Simulation summary

- Na2PuSe2S (space group C2/m, #12): DFT (r2SCAN) magnetic moment 0.7 μB per atom
- Pd8CuIn2 (space group C2/m, #12): DFT (r2SCAN) quadrupole coupling size (In) 91.9 MHz, highest NQR line (In) 15.0 MHz
- SrRhSbO6 (space group P312, #149): DFT (r2SCAN) electron mass (in the ab plane) 22 m_e
- La6Pt5 (space group C2/m, #12): DFT (r2SCAN) states at Fermi level with spin-orbit coupling 0.74 per eV per atom, cohesive energy with spin-orbit coupling 5.56 eV/atom